Calculated properties

monoclinic Au2Ca2Ga2MgZn3 (space group No. 5); WC (remark: doubtful: it includes the strain energy of another functional's geometry); ΔE_mix vs. I4mm CaAuZn2Ga and I4mm CaAuMg2Ga: -9.848 meV per atom
monoclinic Pb8SSe6Sn2Te3 (space group No. 6); PBEsol; Te–neighbour distance averaged over the 6 closest atoms: 3.184 Å; S–neighbour distance averaged over the 6 closest atoms: 3.007 Å